We ran r²SCAN on Y replacing Mg (Y_Mg) in chalcopyrite magnesium silicon arsenide (site fraction 1/16) (remark: doubtful: the moment doesn't fit the electron count, so bands are partly filled on this k-mesh) and found that its net spin moment of the cell is 0.750 μB and its largest spin moment on one atom is 0.167 μB. We ran r²SCAN+SOC on neutral antisite Au on the Pd sublattice (Au_Pd) (next to 2 Au and 10 Pd) in tetragonal Pd8Au (I4/mmm) (27-atom supercell, Au-rich conditions) (remark: doubtful: it includes the strain energy of another functional's geometry) and found that its defect formation energy is -0.25 eV. We ran HSE on monoclinic K2AuI5 (C2/m) and found that its mean distance from I to its nearest neighbour is 2.827 Å. When orthorhombic Sc3Mn2IrGe3 (Amm2) is calculated with r²SCAN, the volume is 17.0 Å³ per atom. We ran MACE-MPA-0 (machine-learned potential) on orthorhombic CaZnO2 (Pnma) and found that its elastic Debye temperature is 491.8 K. We ran GGA-PBEsol on tetragonal ZrTi2V2N5 (I4/mmm) and found that its energy of formation is -1.55 eV per atom. We ran HSE on Se substituting for O (next to 2 Sb and 1 Sc) in ScSbO4 (C2/c) (1 in 16) and found that its lattice constant a is 6.825 Å, its lattice constant b is 11.06 Å, its lattice constant c is 4.991 Å, its mean distance from the doped site to its 3 nearest neighbours is 2.538 Å and its change in volume per atom is 8.222 %. We ran r²SCAN+SOC on a neutral Al vacancy (8-fold site) in Ru3CoAl4 (P4/mmm) (32-atom cell, from the pure elements) and found that its defect formation energy is 4.69 eV. When hexagonal Hf5ZrO6 (P-6) is calculated with r²SCAN, the density is 11.93 g/cm³, the mean distance to the nearest neighbour is 2.161 Å, the lattice constant a is 5.225 Å, the lattice constant c is 6.356 Å, the mean distance from Zr to its 3 nearest neighbours is 2.264 Å and the mean distance from Hf to its 3 nearest neighbours is 2.191 Å. When Si substituting for O in Mg2GeO4 (Fd-3m) (1 in 32) is calculated with rVV10, the net spin moment of the cell is 1.999 μB and the largest spin moment on one atom is 0.530 μB. We ran r²SCAN on a neutral Ta-on-Si antisite (next to 1 Nb, 5 Si, 1 Ta and 3 W) in TaNbWSi6 (Fmm2) (27-atom cell, from the pure elements) and found that its defect formation energy is 1.87 eV. We ran HSE on the (11-20) surface of CdHg3Te4 (R3m) (9.2 Å film) (remark: doubtful: the cells may differ in a second way, such as a distortion that only some of them made, so their differences needn't come from the stated change) and found that its theoretical smallest direct gap is 1.487 eV. When an atomically thin sheet of MgPSe3 is calculated with SCAN+rVV10, the theoretical widest gap near the Fermi level is 2.546 eV and the theoretical gap between filled and empty levels is 2.546 eV. When monoclinic Al3BAs4 (Cm) is calculated with GAM, the elastic Debye temperature is 432.1 K. We ran HISS on tetragonal TiMoAl4 (I-4m2) and found that its density of states within about 0.4 eV of the Fermi level is 0.383 states/eV per atom. When orthorhombic LaCo4Si (Cmmm) is calculated with PBEsol+DMFT, the largest lasting moment of a d shell in the paramagnet is 0.586 μB, the largest instantaneous moment of a d shell is 1.493 μB and the mass enhancement of the quasiparticles is 1.923.